DFT results

Task: estimate the r2SCAN with HSE06's shift result for Ga26Ge12Se62 glass (at.%) (remark: a learned potential made the glass).
Answer: refractive index at 1550 nm 2.522

Q: What does r2SCAN with HSE06's shift give for Ge24Te44S32 glass (at.%) (remark: a learned potential made the glass)?
A: The refractive index at 1550 nm is 3.121.

Q: What does r2SCAN with HSE06's shift give for Ge33Se67 glass (at.%) (remark: a learned potential made the glass)?
A: The refractive index at 1550 nm is 2.484.

Q: What does r2SCAN with HSE06's shift give for Ge16P15Te34Se35 glass (at.%) (remark: a learned potential made the glass)?
A: The refractive index at 1550 nm is 3.359.